Simulation summary

r2SCAN+rVV10 gives RhZr2Te4 [C2/m] a Vzz(Rh) of 2.58 ×10²¹ V/m², an asymmetry parameter η of the Rh EFG tensor of 0.89, a Vzz(Zr) of -3.33 ×10²¹ V/m², an asymmetry parameter η of the Zr EFG tensor of 0.27, a Zr quadrupolar coupling magnitude of 14.2 MHz and a highest Zr NQR frequency of 4.19 MHz. r2SCAN+U gives CrFeMnO4 [P4_122] a volume per atom of 10.9 Å³ per atom. r2SCAN meta-GGA predicts that Pd5Zr3 [P4/mmm] has a shear modulus G of 51.5 GPa, a tensile modulus of 139 GPa, a negative ratio of transverse to axial strain of 0.35, a mass per unit volume of 9.53 g/cm³, a K of 159 GPa and a universal elastic anisotropy (AU) of 0.89. r2SCAN shifted to the HSE06 gap with spin–orbit coupling predicts that BiCsS2 [R-3m] has an ordinary index no at 589 nm (E ⊥ c) of 3.70 and a n (E ∥ c, λ = 589 nm) of 3.11. r2SCAN meta-GGA gives MoW2Nb [Immm] a 400–700 nm absorption cross section per volume of a sphere in water in the small-particle limit of 11 μm²/μm³ and a 700–1350 nm absorption cross section per volume of a sphere in water in the small-particle limit of 4.1 μm²/μm³. r2SCAN meta-GGA predicts that Ga3Zr [I4/mmm] has a stiffness coefficient c11 of 200 GPa, a stiffness coefficient c12 of 95.7 GPa, a stiffness coefficient c13 of 48.6 GPa, a stiffness coefficient c33 of 200 GPa, a stiffness coefficient c44 of 83.8 GPa and a stiffness coefficient c66 of 125 GPa. r2SCAN meta-GGA gives Gd3YO6 [R-3] an energy separation to the next valence band of the same spin of 0.00 eV. r2SCAN meta-GGA gives Pd4SrSbAs2 [P4/mmm] a heat of formation of -0.67 eV atom⁻¹.